Calculated properties

Task: estimate the LAK on r2SCAN geometries result for a Ga atom (with a share of the trapped electrons; neighbours O at 1.85, 1.97, 2.06 and 2.27 Å; nearest metal Zn at 2.74 Å; 1.43 Å from the defect) at an O vacancy (charge 0; the missing O was bonded to 2 In and 1 Ga; nearest metals Ga at 1.4 Å, In at 2.0 Å, In at 2.0 Å, Ga at 3.1 Å and Zn at 3.1 Å) in amorphous InGaZnO4 of low density (4.75 g/cm³) (remark: such values missed their lab check; a learned potential made the glass).
Answer: ⁷¹Ga quadrupole coupling C_Q (eQV_zz/h) -20.8 MHz and electric-field-gradient (EFG) asymmetry η 0.64

Task: estimate the HSE06 on r2SCAN geometries result for a Ga atom (bonded to 4 O; 2.76 Å from the defect) at an O vacancy holding one H (charge -1; as H on metal; the missing O was bonded to 1 In and 2 Ga; nearest metals In at 1.9 Å, Ga at 2.0 Å, Ga at 2.8 Å, Ga at 3.5 Å and Ga at 3.6 Å) in amorphous indium-gallium oxide (1:5 In:Ga) (remark: such values missed their lab check; a learned potential made the glass; it may ionize in a larger cell; metals trap two of the electrons, and in HSE06 such forms are almost never as stable as charge +1).
Answer: ⁷¹Ga quadrupole coupling C_Q (eQV_zz/h) 20.2 MHz

Q: What does HSE06 on r2SCAN geometries give for a Ga atom (bonded to 5 O; to 4 O without the defect; 3.92 Å from the defect) at an O vacancy with one H 2.5 Å away (charge -1; as H on metal; the missing O was bonded to 2 Ga and 2 Zn; the metals nearest to the vacant site are Zn at 1.6 Å, Ga at 2.1 Å, Ga at 2.2 Å, Zn at 2.4 Å and Ga at 3.6 Å) in amorphous gallium-zinc oxide (2:1 Ga:Zn) (remark: such values missed their lab check; a learned potential made the glass; metals trap two of the electrons)?
A: The ⁷¹Ga quadrupole coupling C_Q (eQV_zz/h) is 13.2 MHz.

Task: estimate the LAK on r2SCAN geometries result for a Ga atom (neighbours O at 1.84, 1.87, 1.95 and 2.31 Å; H at 1.67 Å; nearest metal Ga at 3.15 Å; 1.67 Å from the defect) at an O vacancy holding one H (charge +1; as H on metal; the missing O was bonded to 3 Ga; nearest metals Ga at 1.7 Å, Ga at 2.1 Å, Ga at 2.3 Å, Ga at 3.3 Å and Ga at 3.3 Å) in Ga2O3 in the amorphous state (remark: such values missed their lab check; a learned potential made the glass).
Answer: ⁷¹Ga quadrupole coupling C_Q (eQV_zz/h) -21.9 MHz and electric-field-gradient (EFG) asymmetry η 0.30

Task: estimate the r²SCAN result for a Ga atom (bonded to 4 O; 3.78 Å from the defect) at an O vacancy (charge +2; the missing O was bonded to 1 In and 2 Ga; nearest metals Ga at 2.3 Å, Ga at 2.4 Å, In at 2.6 Å, Zn at 2.8 Å and Ga at 3.1 Å) in non-crystalline In–Ga–Zn oxide with [In]:[Ga]:[Zn] = 2:3:1 (remark: such values missed their lab check; a learned potential made the glass; includes a lasting rearrangement of the glass; the sign means little, as η is near 1).
Answer: ⁷¹Ga quadrupole coupling C_Q (eQV_zz/h) 18.1 MHz and electric-field-gradient (EFG) asymmetry η 0.91

Task: estimate the LAK on r2SCAN geometries result for a Ga atom (bonded to 5 O; 3.61 Å from the defect) at interstitial H (charge -1; as H on metal; nearest metals Ga at 1.6 Å, Ga at 2.3 Å, Ga at 2.6 Å, Ga at 3.0 Å and Ga at 3.2 Å) in amorphous gallium-zinc oxide (5:1 Ga:Zn) (remark: such values missed their lab check; a learned potential made the glass; usually not the lowest form at this charge).
Answer: ⁷¹Ga quadrupole coupling C_Q (eQV_zz/h) 14.7 MHz

Task: estimate the LAK on r2SCAN geometries result for a Ga atom (with a share of the trapped electrons; neighbours O at 1.87, 1.88 and 2.03 Å; H at 1.99 Å; nearest metal Zn at 2.40 Å; 1.72 Å from the defect) at an O vacancy holding one H (charge -1; as H on metal; the missing O was bonded to 2 Ga and 1 Zn; nearest metals Ga at 1.7 Å, Ga at 2.0 Å, Zn at 2.2 Å, Ga at 3.6 Å and Ga at 3.6 Å) in amorphous Ga-Zn oxide (Ga:Zn = 1:1) (remark: such values missed their lab check; a learned potential made the glass; metals trap two of the electrons).
Answer: ⁷¹Ga quadrupole coupling C_Q (eQV_zz/h) 20.9 MHz and electric-field-gradient (EFG) asymmetry η 0.79

Task: estimate the LAK on r2SCAN geometries result for a Ga atom (bonded to 5 O; 3.54 Å from the defect) at an O vacancy (charge 0; the missing O was bonded to 1 In and 2 Ga; nearest metals Ga at 1.5 Å, In at 1.9 Å, Ga at 2.2 Å, Ga at 3.4 Å and Ga at 3.5 Å) in non-crystalline In–Ga–Zn oxide with [In]:[Ga]:[Zn] = 3:2:1 (remark: such values missed their lab check; a learned potential made the glass).
Answer: ⁷¹Ga quadrupole coupling C_Q (eQV_zz/h) 12.3 MHz

Q: What does HSE06 on r2SCAN geometries give for a Ga atom (bonded to 4 O; 3.83 Å from the defect) at an O vacancy (charge 0; the missing O was bonded to 1 In and 2 Ga; nearest metals In at 1.6 Å, Ga at 1.7 Å, Ga at 2.4 Å, Ga at 3.2 Å and Ga at 3.7 Å) in amorphous indium-gallium oxide (1:2 In:Ga) (remark: such values missed their lab check; a learned potential made the glass)?
A: The ⁷¹Ga quadrupole coupling C_Q (eQV_zz/h) is -10.3 MHz.

Task: estimate the HSE06 on r2SCAN geometries result for a Ga atom (bonded to 4 O at 1.81 to 1.87 Å) in amorphous gallium-zinc oxide (1:2 Ga:Zn) (defect-free, quenched sample 7) (remark: such values missed their lab check; a learned potential made the glass).
Answer: ⁷¹Ga quadrupole coupling C_Q (eQV_zz/h) 11.8 MHz

Task: estimate the r²SCAN result for a Ga atom (bonded to 4 O at 1.83 to 1.91 Å) in non-crystalline In–Ga–Zn oxide with [In]:[Ga]:[Zn] = 1:3:2 (defect-free, quenched sample 6) (remark: such values missed their lab check; a learned potential made the glass).
Answer: ⁷¹Ga quadrupole coupling C_Q (eQV_zz/h) 20.4 MHz and electric-field-gradient (EFG) asymmetry η 0.24

Task: estimate the HSE06 on r2SCAN geometries result for a Ga atom (bonded to 4 O; to 5 O without the defect; 2.26 Å from the defect) at an O vacancy with one H 2.4 Å away (charge -1; as H on metal; the missing O was bonded to 1 In and 2 Ga; the metals nearest to the vacant site are Ga at 1.3 Å, In at 1.9 Å, Ga at 2.2 Å, Ga at 3.6 Å and In at 3.6 Å) in amorphous indium-gallium oxide (1:1 In:Ga) (remark: such values missed their lab check; a learned potential made the glass; metals trap two of the electrons, and in HSE06 such forms are almost never as stable as charge +1; the sign means little, as η is near 1).
Answer: ⁷¹Ga quadrupole coupling C_Q (eQV_zz/h) -9.8 MHz